According to DFT (r2SCAN), neutral V_{Sn} in orthorhombic SnLa3Sb2 in #71 (periodic cell with 30 atoms) has a density of states within about 0.4 eV of the Fermi level of 0.456 states/eV per atom.
According to hybrid DFT (HSE06), a two-dimensional structure of Nb2PtS6 has a density of states within about 0.4 eV of the Fermi level of 0.077 states/eV per atom.
At the hybrid DFT (HSE06) level, the neutral vanadium self-interstitial in trigonal VInMgCl6 in #149 (periodic cell with 27 atoms) shows a density of states within about 0.4 eV of the Fermi level of 0.107 states/eV per atom, a spin polarisation near the Fermi level of 95.38 %, a net spin moment of the cell of 11 μB and a largest spin moment on one atom of 2.505 μB.
According to DFT (r2SCAN), vanadium at the titanium position in tetragonal WTi2Ge2 in #127 (sublattice concentration 1/12) has a density of states within about 0.4 eV of the Fermi level of 0.453 states/eV per atom.